DFT results

bare (100) face of TiN, MoCl5 adsorbed on a full inhibitor layer of isopropanol (bound by iPrOH → C3H7O* + ½ H2; 5.0 per nm²), less one molecule per cell,, 1.78 nm² supercell by r2SCAN+rVV10 => shortest adsorbate–surface Cl–Ti distance (Cl of the adsorbate, Ti of the surface) 2.46 Å, precursor Mo height relative to the top of the undisturbed layer (highest heavy atom) -0.5 Å, net molecular charge in the adsorbed state (Bader partitioning) -1.51 e
bare (001) face of TiSi2 in the C54 structure (Strukturbericht notation), MoCl5 adsorbed on a full inhibitor layer of ethanol (bound by EtOH → C2H5O* + H*; 5.1 per nm²), less one molecule per cell,, 1.57 nm² supercell by r2SCAN+rVV10 (remark: the slab has a lower form) => shortest adsorbate–surface Cl–Ti distance (Cl of the adsorbate, Ti of the surface) 2.51 Å, precursor Mo height relative to the top of the undisturbed layer (highest heavy atom) 0.3 Å, net molecular charge in the adsorbed state (Bader partitioning) -0.82 e